DFT results

Calculations on GaAs0.375Sb0.625/Ge0.96875Sn0.03125 on GaAs0.6875Sb0.3125(110) with HSE06 with spin–orbit coupling yield a valence band offset E<sub>v</sub>(GaAs<sub>0.375</sub>Sb<sub>0.625</sub>) − E<sub>v</sub>(Ge<sub>0.96875</sub>Sn<sub>0.03125</sub>) of -0.059 eV, a theoretical E<sub>g</sub>(GaAs<sub>0.375</sub>Sb<sub>0.625</sub>) of 0.701 eV and a theoretical E<sub>g</sub>(Ge<sub>0.96875</sub>Sn<sub>0.03125</sub>) of 0.137 eV.

With a dielectric-dependent hybrid with spin–orbit coupling, we obtain for the KTa<sub>0.75</sub>Nb<sub>0.25</sub>O<sub>3</sub>/Ba<sub>0.5</sub>Ca<sub>0.5</sub>HfO<sub>3</sub> interface, strained to KTa<sub>0.75</sub>Nb<sub>0.25</sub>O<sub>3</sub> (001) a valence band offset E<sub>v</sub>(KTa<sub>0.75</sub>Nb<sub>0.25</sub>O<sub>3</sub>) − E<sub>v</sub>(Ba<sub>0.5</sub>Ca<sub>0.5</sub>HfO<sub>3</sub>) of 0.215 eV, a theoretical E<sub>g</sub>(KTa<sub>0.75</sub>Nb<sub>0.25</sub>O<sub>3</sub>) of 3.450 eV and a theoretical E<sub>g</sub>(Ba<sub>0.5</sub>Ca<sub>0.5</sub>HfO<sub>3</sub>) of 5.921 eV.

Calculations on the AlSb/Cd<sub>0.6875</sub>Mg<sub>0.3125</sub>Se<sub>0.875</sub>Te<sub>0.125</sub> interface, strained to GaSb (110) with HSE06 with spin–orbit coupling yield a valence band offset E<sub>v</sub>(AlSb) − E<sub>v</sub>(Cd<sub>0.6875</sub>Mg<sub>0.3125</sub>Se<sub>0.875</sub>Te<sub>0.125</sub>) of 1.329 eV, a theoretical E<sub>g</sub>(AlSb) of 1.433 eV and a theoretical E<sub>g</sub>(Cd<sub>0.6875</sub>Mg<sub>0.3125</sub>Se<sub>0.875</sub>Te<sub>0.125</sub>) of 1.763 eV.

Calculations on the In<sub>0.25</sub>Al<sub>0.6875</sub>Ga<sub>0.0625</sub>N/In<sub>0.1875</sub>Al<sub>0.5</sub>Ga<sub>0.3125</sub>N interface, strained to GaN (10−10) with HSE06 with spin–orbit coupling (remark: this method failed a lab check: barrier for holes) yield a valence band offset E<sub>v</sub>(In<sub>0.25</sub>Al<sub>0.6875</sub>Ga<sub>0.0625</sub>N) − E<sub>v</sub>(In<sub>0.1875</sub>Al<sub>0.5</sub>Ga<sub>0.3125</sub>N) of -0.121 eV.

With HSE06 with spin–orbit coupling, we obtain for the AlAs/Cd<sub>0.25</sub>Mg<sub>0.75</sub>S<sub>0.9375</sub>Te<sub>0.0625</sub> interface, strained to GaAs (110) a valence band offset E<sub>v</sub>(AlAs) − E<sub>v</sub>(Cd<sub>0.25</sub>Mg<sub>0.75</sub>S<sub>0.9375</sub>Te<sub>0.0625</sub>) of 1.278 eV, a theoretical E<sub>g</sub>(AlAs) of 1.969 eV and a theoretical E<sub>g</sub>(Cd<sub>0.25</sub>Mg<sub>0.75</sub>S<sub>0.9375</sub>Te<sub>0.0625</sub>) of 3.084 eV.

Calculations on the AlGaSb (Al content 12.5%)/CdSe interface, strained to Al<sub>0.125</sub>Ga<sub>0.875</sub>Sb (110) with HSE06 with spin–orbit coupling yield a valence band offset E<sub>v</sub>(Al<sub>0.125</sub>Ga<sub>0.875</sub>Sb) − E<sub>v</sub>(CdSe) of 1.454 eV, a theoretical E<sub>g</sub>(Al<sub>0.125</sub>Ga<sub>0.875</sub>Sb) of 0.711 eV and a theoretical E<sub>g</sub>(CdSe) of 1.387 eV.

Calculations on β-Al0.25In0.25Ga1.5O3/β-Ga2O3 on β-Ga2O3(−201) with a dielectric-dependent hybrid with spin–orbit coupling (remark: this method failed a lab check: barrier for holes) yield a valence band offset E<sub>v</sub>(β-Al<sub>0.25</sub>In<sub>0.25</sub>Ga<sub>1.5</sub>O<sub>3</sub>) − E<sub>v</sub>(β-Ga<sub>2</sub>O<sub>3</sub>) of 0.098 eV.

With a dielectric-dependent hybrid with spin–orbit coupling, we obtain for the β-(Al<sub>0.375</sub>Ga<sub>0.625</sub>)<sub>2</sub>O<sub>3</sub>/β-(Al<sub>0.625</sub>Ga<sub>0.375</sub>)<sub>2</sub>O<sub>3</sub> interface, strained to β-AlGaO<sub>3</sub> (001) (remark: this method failed a lab check: barrier for holes) a valence band offset E<sub>v</sub>(β-(Al0.375Ga0.625)2O3) − E<sub>v</sub>(β-(Al0.625Ga0.375)2O3) of 0.151 eV.

Calculations on In0.5625Al0.125Ga0.3125As0.75Sb0.25/InAs on InAs(110) with HSE06 with spin–orbit coupling yield a valence band offset E<sub>v</sub>(In<sub>0.5625</sub>Al<sub>0.125</sub>Ga<sub>0.3125</sub>As<sub>0.75</sub>Sb<sub>0.25</sub>) − E<sub>v</sub>(InAs) of 0.204 eV and a theoretical E<sub>g</sub>(InAs) of 0.300 eV.

Calculations on the La<sub>0.5</sub>Bi<sub>0.5</sub>ScO<sub>3</sub>/BaTi<sub>0.75</sub>Ge<sub>0.25</sub>O<sub>3</sub> interface, strained to La<sub>0.5</sub>Bi<sub>0.5</sub>ScO<sub>3</sub> (001) with a dielectric-dependent hybrid with spin–orbit coupling yield a valence band offset E<sub>v</sub>(La<sub>0.5</sub>Bi<sub>0.5</sub>ScO<sub>3</sub>) − E<sub>v</sub>(BaTi<sub>0.75</sub>Ge<sub>0.25</sub>O<sub>3</sub>) of 0.732 eV, a theoretical E<sub>g</sub>(La<sub>0.5</sub>Bi<sub>0.5</sub>ScO<sub>3</sub>) of 3.841 eV and a theoretical E<sub>g</sub>(BaTi<sub>0.75</sub>Ge<sub>0.25</sub>O<sub>3</sub>) of 3.232 eV.

Calculations on the KNbO<sub>3</sub>/PbTiO<sub>3</sub> interface, strained to KTaO<sub>3</sub> (001) with a dielectric-dependent hybrid with spin–orbit coupling yield a valence band offset E<sub>v</sub>(KNbO<sub>3</sub>) − E<sub>v</sub>(PbTiO<sub>3</sub>) of -1.018 eV, a theoretical E<sub>g</sub>(KNbO<sub>3</sub>) of 2.902 eV and a theoretical E<sub>g</sub>(PbTiO<sub>3</sub>) of 2.368 eV.

Calculations on the Ge/ZnSeTe (Te content 31.25%) interface, strained to GaAs (110) with HSE06 with spin–orbit coupling yield a valence band offset E<sub>v</sub>(Ge) − E<sub>v</sub>(ZnSe<sub>0.6875</sub>Te<sub>0.3125</sub>) of 0.991 eV, a theoretical E<sub>g</sub>(Ge) of 0.711 eV and a theoretical E<sub>g</sub>(ZnSe<sub>0.6875</sub>Te<sub>0.3125</sub>) of 1.943 eV.

With a dielectric-dependent hybrid with spin–orbit coupling, we obtain for β-Al1.5In0.25Ga0.25O3/β-Al0.75Ga1.25O3 on β-Al0.75Ga1.25O3(001) (remark: this method failed a lab check: barrier for holes) a valence band offset E<sub>v</sub>(β-Al<sub>1.5</sub>In<sub>0.25</sub>Ga<sub>0.25</sub>O<sub>3</sub>) − E<sub>v</sub>(β-Al<sub>0.75</sub>Ga<sub>1.25</sub>O<sub>3</sub>) of -0.185 eV.

With a dielectric-dependent hybrid with spin–orbit coupling, we obtain for the PbHf<sub>0.5</sub>Ti<sub>0.5</sub>O<sub>3</sub>/Ba<sub>0.5</sub>Sr<sub>0.5</sub>HfO<sub>3</sub> interface, strained to Ba<sub>0.5</sub>Sr<sub>0.5</sub>HfO<sub>3</sub> (001) a valence band offset E<sub>v</sub>(PbHf<sub>0.5</sub>Ti<sub>0.5</sub>O<sub>3</sub>) − E<sub>v</sub>(Ba<sub>0.5</sub>Sr<sub>0.5</sub>HfO<sub>3</sub>) of 1.293 eV, a theoretical E<sub>g</sub>(PbHf<sub>0.5</sub>Ti<sub>0.5</sub>O<sub>3</sub>) of 3.093 eV and a theoretical E<sub>g</sub>(Ba<sub>0.5</sub>Sr<sub>0.5</sub>HfO<sub>3</sub>) of 6.000 eV.

Calculations on the GaN/AlN interface, strained to Al<sub>0.875</sub>Ga<sub>0.125</sub>N (0001) with HSE06 with spin–orbit coupling (remark: this method failed a lab check: barrier for holes) yield a valence band offset E<sub>v</sub>(GaN) − E<sub>v</sub>(AlN) of 0.846 eV. In the lab, the interface of GaN with AlN shows a valence band offset of 0.57 eV (in size, listed as AlN/GaN, c-sapphire substrate).

Calculations on the In<sub>0.1875</sub>Ga<sub>0.8125</sub>As<sub>0.625</sub>Sb<sub>0.375</sub>/In<sub>0.375</sub>Ga<sub>0.625</sub>P<sub>0.375</sub>Sb<sub>0.625</sub> interface, strained to In<sub>0.75</sub>Ga<sub>0.25</sub>As (001) with HSE06 with spin–orbit coupling yield a valence band offset E<sub>v</sub>(In<sub>0.1875</sub>Ga<sub>0.8125</sub>As<sub>0.625</sub>Sb<sub>0.375</sub>) − E<sub>v</sub>(In<sub>0.375</sub>Ga<sub>0.625</sub>P<sub>0.375</sub>Sb<sub>0.625</sub>) of -0.029 eV and a theoretical E<sub>g</sub>(In<sub>0.1875</sub>Ga<sub>0.8125</sub>As<sub>0.625</sub>Sb<sub>0.375</sub>) of 0.406 eV.

With a dielectric-dependent hybrid with spin–orbit coupling, we obtain for SrSn0.5Ge0.5O3/NaTaO3 on SrTiO3(001) a valence band offset E<sub>v</sub>(SrSn<sub>0.5</sub>Ge<sub>0.5</sub>O<sub>3</sub>) − E<sub>v</sub>(NaTaO<sub>3</sub>) of 0.047 eV, a theoretical E<sub>g</sub>(SrSn<sub>0.5</sub>Ge<sub>0.5</sub>O<sub>3</sub>) of 3.651 eV and a theoretical E<sub>g</sub>(NaTaO<sub>3</sub>) of 4.452 eV.

Calculations on LaScO3/Ba0.5Pb0.5Sn0.5Ti0.5O3 on NdScO3(001) with a dielectric-dependent hybrid with spin–orbit coupling yield a valence band offset E<sub>v</sub>(LaScO<sub>3</sub>) − E<sub>v</sub>(Ba<sub>0.5</sub>Pb<sub>0.5</sub>Sn<sub>0.5</sub>Ti<sub>0.5</sub>O<sub>3</sub>) of -0.290 eV, a theoretical E<sub>g</sub>(LaScO<sub>3</sub>) of 6.184 eV and a theoretical E<sub>g</sub>(Ba<sub>0.5</sub>Pb<sub>0.5</sub>Sn<sub>0.5</sub>Ti<sub>0.5</sub>O<sub>3</sub>) of 4.082 eV.

With a dielectric-dependent hybrid with spin–orbit coupling, we obtain for the KNbO<sub>3</sub>/La<sub>0.5</sub>Y<sub>0.5</sub>InO<sub>3</sub> interface, strained to La<sub>0.5</sub>Y<sub>0.5</sub>InO<sub>3</sub> (001) a valence band offset E<sub>v</sub>(KNbO<sub>3</sub>) − E<sub>v</sub>(La<sub>0.5</sub>Y<sub>0.5</sub>InO<sub>3</sub>) of 0.225 eV, a theoretical E<sub>g</sub>(KNbO<sub>3</sub>) of 2.750 eV and a theoretical E<sub>g</sub>(La<sub>0.5</sub>Y<sub>0.5</sub>InO<sub>3</sub>) of 4.759 eV.

Calculations on the BaSnO<sub>3</sub>/LaLu<sub>0.75</sub>Y<sub>0.25</sub>O<sub>3</sub> interface, strained to LaLu<sub>0.75</sub>Y<sub>0.25</sub>O<sub>3</sub> (001) with a dielectric-dependent hybrid with spin–orbit coupling yield a valence band offset E<sub>v</sub>(BaSnO<sub>3</sub>) − E<sub>v</sub>(LaLu<sub>0.75</sub>Y<sub>0.25</sub>O<sub>3</sub>) of -0.662 eV, a theoretical E<sub>g</sub>(BaSnO<sub>3</sub>) of 2.676 eV and a theoretical E<sub>g</sub>(LaLu<sub>0.75</sub>Y<sub>0.25</sub>O<sub>3</sub>) of 6.604 eV.

Calculations on the β-(In<sub>0.125</sub>Ga<sub>0.875</sub>)<sub>2</sub>O<sub>3</sub>/β-Ga<sub>2</sub>O<sub>3</sub> interface, strained to β-Al<sub>0.5</sub>In<sub>0.25</sub>Ga<sub>1.25</sub>O<sub>3</sub> (−201) with a dielectric-dependent hybrid with spin–orbit coupling (remark: this method failed a lab check: barrier for holes) yield a valence band offset E<sub>v</sub>(β-(In0.125Ga0.875)2O3) − E<sub>v</sub>(β-Ga2O3) of 0.105 eV.

With a dielectric-dependent hybrid with spin–orbit coupling, we obtain for the La<sub>0.5</sub>Bi<sub>0.5</sub>LuO<sub>3</sub>/BaSnO<sub>3</sub> interface, strained to LaScO<sub>3</sub> (001) a valence band offset E<sub>v</sub>(La<sub>0.5</sub>Bi<sub>0.5</sub>LuO<sub>3</sub>) − E<sub>v</sub>(BaSnO<sub>3</sub>) of 1.831 eV, a theoretical E<sub>g</sub>(La<sub>0.5</sub>Bi<sub>0.5</sub>LuO<sub>3</sub>) of 3.872 eV and a theoretical E<sub>g</sub>(BaSnO<sub>3</sub>) of 3.431 eV.

With a dielectric-dependent hybrid with spin–orbit coupling, we obtain for the Sr<sub>0.5</sub>Ca<sub>0.5</sub>TiO<sub>3</sub>/NaTaO<sub>3</sub> interface, strained to Sr<sub>0.5</sub>Ca<sub>0.5</sub>TiO<sub>3</sub> (001) a valence band offset E<sub>v</sub>(Sr<sub>0.5</sub>Ca<sub>0.5</sub>TiO<sub>3</sub>) − E<sub>v</sub>(NaTaO<sub>3</sub>) of 0.612 eV, a theoretical E<sub>g</sub>(Sr<sub>0.5</sub>Ca<sub>0.5</sub>TiO<sub>3</sub>) of 3.646 eV and a theoretical E<sub>g</sub>(NaTaO<sub>3</sub>) of 4.487 eV.

With a dielectric-dependent hybrid with spin–orbit coupling, we obtain for the KTa<sub>0.5</sub>Nb<sub>0.5</sub>O<sub>3</sub>/LaGaO<sub>3</sub> interface, strained to SrTiO<sub>3</sub> (001) a valence band offset E<sub>v</sub>(KTa<sub>0.5</sub>Nb<sub>0.5</sub>O<sub>3</sub>) − E<sub>v</sub>(LaGaO<sub>3</sub>) of -0.030 eV, a theoretical E<sub>g</sub>(KTa<sub>0.5</sub>Nb<sub>0.5</sub>O<sub>3</sub>) of 3.378 eV and a theoretical E<sub>g</sub>(LaGaO<sub>3</sub>) of 5.777 eV.